Formula & System & Functional & Remark & Result \\
\hline
Zn on Ti's site in amorphous Ti38B25N37 & mean over sites & DFT-r2SCAN & not checked against measurements; a learned potential made the glass; sites were chosen for an easy hop of the host's atom & defect-pair binding energy with a neighbouring V_Ti (positive: attractive, negative: repulsive) 0.30 eV \\
the reaction Al(CH3)* + H* → Al* + CH4* on Al-terminated Ni2Al3(10-11) & - & rev-vdW-DF2 & this method missed its lab check & activation barrier with respect to the separately adsorbed reactants 1.81 eV \\